First-principles data

According to DFT (PBEsol), Gd2Au2GaAs (P-6m2, No. 187) has a heat of formation of -0.86 eV atom⁻¹. According to AM05, InYSc2N4 (Pmm2, No. 25) (remark: doubtful: it includes the strain energy of another functional's geometry) has a heat of formation of -1.44 eV atom⁻¹. According to DFT (PBE), KAlHf2O6 (P4/mmm, No. 123) has a heat of formation of -2.39 eV atom⁻¹. According to DFT-LDA, a sheet of SnBiSbSe4 (remark: doubtful: it includes the strain energy of another functional's geometry) has a heat of formation of -0.28 eV atom⁻¹. According to MACE-MPA-0 (machine-learned potential), Lu4ZrO4Se4 (C2/m, No. 12) has a heat of formation of -2.78 eV atom⁻¹. At the DFT (r2SCAN) level, Mg6CdZnO8 (Cmmm, No. 65) (remark: doubtful: it includes the strain energy of another functional's geometry) shows a heat of formation of -2.58 eV atom⁻¹. At the PBE+D3(BJ) level, GeSSe (P2/m, No. 10) shows a heat of formation of -0.25 eV atom⁻¹. According to PET-OMat-S (machine-learned potential), InAl4BN6 (P3m1, No. 156) has a heat of formation of -0.92 eV atom⁻¹. At the DFT (PBEsol) level, ordered Cd0.75Hg0.25Te (R3m, No. 160) shows a heat of formation of -0.30 eV atom⁻¹. According to PET-MAD-S 1.6 (machine-learned potential), In3PSb2 (P3m1, No. 156) has a heat of formation of -0.23 eV atom⁻¹. According to DFT-LDA, BaSrZrGeO6 (F-43m, No. 216) (remark: doubtful: it includes the strain energy of another functional's geometry) has a heat of formation of -3.21 eV atom⁻¹. According to PET-MAD-S 1.6 (machine-learned potential), orthorhombic caesium aluminium hydride has a heat of formation of -0.27 eV atom⁻¹. When CsAlH4 (phase not stated) is measured, the formation enthalpy is -165 kJ/mol (298 K). According to DFT (r2SCAN), Zr3Nb3Ga2 (Pmm2, No. 25) (remark: doubtful: it includes the strain energy of another functional's geometry) has a heat of formation of -0.23 eV atom⁻¹. At the DFT (PBE) level, Nb3W3Al2 (Pmm2, No. 25) shows a heat of formation of -0.11 eV atom⁻¹. According to DFT-LDA, Li6In5Al (P3m1, No. 156) (remark: doubtful: it includes the strain energy of another functional's geometry) has a heat of formation of -0.31 eV atom⁻¹. According to PET-OMat-S (machine-learned potential), W2Ru3 (R-3m, No. 166) has a heat of formation of 0.16 eV atom⁻¹. At the DFT (PBE) level, Ni4GeSi3 (R3) shows a heat of formation of -0.29 eV atom⁻¹. According to PET-MAD-S 1.6 (machine-learned potential), CdPbSSe (R3m, No. 160) has a heat of formation of -0.69 eV atom⁻¹. At the PET-OMat-S (machine-learned potential) level, RhNi5Cu2Al8 (Cmmm, No. 65) shows a heat of formation of -0.59 eV atom⁻¹. At the DFT (PBE) level, MnFe2PtGe2 (P3m1, No. 156) (remark: doubtful: it includes the strain energy of another functional's geometry) shows a heat of formation of -0.06 eV atom⁻¹. According to DFT-LDA, InGa2AlO6 (R3, No. 146) (remark: doubtful: it includes the strain energy of another functional's geometry) has a heat of formation of -2.38 eV atom⁻¹. At the DFT (PBE) level, Sc2Al3BN6 (P3m1, No. 156) shows a heat of formation of -1.14 eV atom⁻¹. At the DFT (r2SCAN) level, HfMn4Al8 (I4/mmm, No. 139) (remark: doubtful: it includes the strain energy of another functional's geometry) shows a heat of formation of -0.24 eV atom⁻¹. At the DFT-LDA level, W3ReS4Te4 (Pm) (remark: doubtful: it includes the strain energy of another functional's geometry) shows a heat of formation of -0.37 eV atom⁻¹. According to PET-OMAD-S (machine-learned potential), ordered Zr0.5Ti0.5Ge (P-6m2, No. 187) has a heat of formation of -0.68 eV atom⁻¹. According to DFT (PBE), Pt2AgCu3 (Pm, No. 6) has a heat of formation of -0.06 eV atom⁻¹. At the DFT (PBE) level, AuCdSn2 (P-6m2, No. 187) shows a heat of formation of -0.05 eV atom⁻¹. According to rev-vdW-DF2, Ga2Ge2Se2S3 (P3m1, No. 156) has a heat of formation of -0.43 eV atom⁻¹. At the DFT (PBE) level, Au2ScGaSe4 (P-3m1, No. 164) shows a heat of formation of -0.66 eV atom⁻¹. At the DFT (PBE) level, CaZn2Si2 (Imm2, No. 44) shows a heat of formation of -0.22 eV atom⁻¹. According to DFT-LDA, Zn4GeSi3P8 (P-4) has a heat of formation of -0.30 eV atom⁻¹. According to DFT (PBEsol), K2SnCl6 (P21/c) has a heat of formation of -1.54 eV atom⁻¹. As measured, K2SnCl6 (Fm-3m) has a formation enthalpy of -1518 kJ/mol, or -1.748 eV/atom (single crystal, 298 K).